- (100) surface of Si₀.₅Ge₀.₅ in the 2×1 reconstruction with one H at each end of every dimer, etch step (*Ge)(*Si)SiF2 + HF(g) → (*Ge)SiF3 + *SiH (HF breaking the Si-Si back bond; once the site has reacted with 1 HF), at the Si that starts bonded to F at 1.60, F at 1.61, Si at 2.35 and Ge at 2.39 Å, whose 2.35 Å bond breaks, 1.22 nm² cell: HSE06-D3(BJ)//r2SCAN+rVV10 with a ωB97M-V cluster correction (remark: r2SCAN+rVV10 missed its lab check on barriers; one random arrangement of the alloy) activation barrier relative to the adsorbed reactants 1.75 eV, relative TS energy (separated reactants = 0) 1.50 eV, reverse barrier height 2.83 eV